| Formula | Case | Method | Remark | Result |
|---|---|---|---|---|
| SiO₂(101) (α-cristobalite, 4.9 surface Cl/nm²) | MoCl5 adsorbed, simulation cell cross-section 1.63 nm² | transition-state theory on HSE06-D3(BJ)//r²SCAN+rVV10 | not checked against measurements | common logarithm of k_des in s⁻¹ for the molecularly adsorbed species leaving intact at 150 °C 11.8; common logarithm of k_des in s⁻¹ for the molecularly adsorbed species leaving intact at 250 °C 12.8 |
| OH-terminated amorphous HfO₂ (6.7 OH nm⁻²) | reaction [C3H3N2]H* + HfCl4 → [C3H3N2]HfCl3* + HCl at a full inhibitor layer of imidazole (bound by imidazole + OH* → C3H3N2* + H2O; 3.3 per nm²), simulation cell cross-section 1.19 nm² | r²SCAN+rVV10 | an unconfirmed saddle; one patch of a glass that a learned potential made | Bader atomic charge of the H atom taking part in the reaction, at the transition state 0.43 e; Bader atomic charge of the N atom taking part in the reaction, at the transition state -1.39 e; Bader atomic charge of the Hf atom taking part in the reaction, at the transition state 2.50 e; Bader atomic charge of the Cl atom taking part in the reaction, at the transition state -0.49 e |
| clean (110) surface of tungsten | reaction HfCl4 → HfCl3* + Cl* at a full inhibitor layer of ethanol (bound by EtOH → C2H5O* + ½ H2; 6.7 per nm²), less one molecule per cell,, 1.48 nm² slab cell, gas phase at 10 Pa | transition-state theory on optB88-vdW//r²SCAN+rVV10 | not checked against measurements; from a constrained structure, not a true saddle; the inhibitors move aside, over an unknown barrier; the reference layer relaxed to a lower form; the top may be a constrained point on the way into the layer; with estimated vibrations | log10 of the reverse rate constant in s⁻¹ at 250 °C -0.1 |
| clean (100)-oriented TiN surface | reaction Ru(tmm)(CO)3 → Ru(tmm)(CO)2* + CO* (Ru(tmm)(CO)3 = tricarbonyl(trimethylenemethane)ruthenium) at a full inhibitor layer of pentanenitrile (bound by BuCN → C5H8N* + ½ H2; 2.8 per nm²), 1.78 nm² slab cell, gas phase at 10 Pa | transition-state theory on optB88-vdW//r²SCAN+rVV10 | not checked against measurements; from a constrained structure, not a true saddle; its electronic state is in doubt; the product can fall back, so it assumes a further step that takes 1 s; with estimated vibrations | log10 of the net rate per site in s⁻¹ at 150 °C, for this reaction in the absence of competing ones -9.1; log10 of the net rate per site in s⁻¹ at 250 °C, for this reaction in the absence of competing ones -9.9; log10 of the net rate per site in s⁻¹ at 350 °C, for this reaction in the absence of competing ones -10.5 |
| clean (111) surface of copper | reaction [C2H5O]* + Hf(NMe2)4 → NMe2* + [C2H5O]Hf(NMe2)3 (Hf(NMe2)4 = tetrakis(dimethylamido)hafnium) at a full inhibitor layer of ethanol (bound by EtOH → C2H5O* + ½ H2; 4.7 per nm²), 1.48 nm² slab cell, gas phase at 10 Pa | transition-state theory on optB88-vdW//r²SCAN+rVV10 | not checked against measurements; from a constrained structure, not a true saddle; the separated products may be too high; the top may be a constrained point on the way into the layer; with estimated vibrations | log10 of the net rate per site in s⁻¹ at 150 °C, for this reaction in the absence of competing ones -4.9; log10 of the net rate per site in s⁻¹ at 250 °C, for this reaction in the absence of competing ones -5.0; log10 of the net rate per site in s⁻¹ at 350 °C, for this reaction in the absence of competing ones -5.0 |
| clean (0001) surface of ruthenium | reaction Ru(tmm)(CO)3 → Ru(tmm)(CO)2* + CO* (Ru(tmm)(CO)3 = tricarbonyl(trimethylenemethane)ruthenium) at a full inhibitor layer of (tert-butyl)(dimethylamino)dimethylsilane (bound by SiMe2(tBu)(NMe2) → SiC8H20N* + ½ H2; 1.9 per nm²), simulation cell cross-section 1.57 nm² | r²SCAN+rVV10 | not checked against measurements; the inhibitors move aside, over an unknown barrier; the top may be a constrained point on the way into the layer | TS energy relative to separated reactants 0.80 eV; transition-state destabilization by the inhibitor (positive if raised), inhibited minus uninhibited surface at their respective best sites 4.73 eV |